Cd$_{3}$SnTe$_{4}$ (#121) by LDA => lowest optical phonon at the zone centre (negative if imaginary) 22.46 cm⁻¹
MgHgZn$_{2}$Se$_{4}$ (#115) by HISS => lowest optical phonon at the zone centre (negative if imaginary) 34.71 cm⁻¹
BaGa$_{2}$H$_{6}$ (#160) by PET-MAD-S 1.6+D3(BJ) (machine-learned potential) => lowest optical phonon at the zone centre (negative if imaginary) -329.4 cm⁻¹
TiNiGe (#62) by r2SCAN => lowest optical phonon at the zone centre (negative if imaginary) 112.3 cm⁻¹
ordered PbSi$_{0.5}$Ge$_{1.5}$ (#8), under 4 GPa pressure by r2SCAN => lowest optical phonon at the zone centre (negative if imaginary) 36.75 cm⁻¹
NiO$_{2}$F$_{2}$ (#2), at the lattice parameters of PdO$_{2}$F$_{2}$ by r2SCAN+rVV10 => lowest optical phonon at the zone centre (negative if imaginary) 114.5 cm⁻¹
LaGa$_{6}$Al (#123) by PET-MAD-S 1.6 (machine-learned potential) => lowest optical phonon at the zone centre (negative if imaginary) 10.61 cm⁻¹
NbTi$_{5}$C$_{6}$ (#164), under uniaxial strain of -1.5% in the [0001] direction by GFN1-xTB (tight binding) => lowest optical phonon at the zone centre (negative if imaginary) 99.80 cm⁻¹